Calculated properties

crystal & system & theory & remark & ¹¹⁵In NMR quadrupolar coupling parameter C_Q [MHz] & ηQ \\
\hline
non-crystalline In2O3 & In atom (with a share of the trapped electrons; neighbours O at 2.08, 2.09, 2.15 and 2.47 Å; nearest metal In at 2.82 Å; 4.18 Å from the defect) at interstitial H (charge -1; as a hydroxyl; nearest metals In at 2.5 Å, In at 2.6 Å, In at 2.8 Å, In at 2.9 Å and In at 3.3 Å) & LAK on r2SCAN geometries & such values missed their lab check, which had only other elements; a learned potential made the glass; it may ionize in a larger cell; metals trap two of the electrons, and in HSE06 such forms are almost never as stable as charge +1; the sign means little, as η is near 1 & 184 & 0.90 \\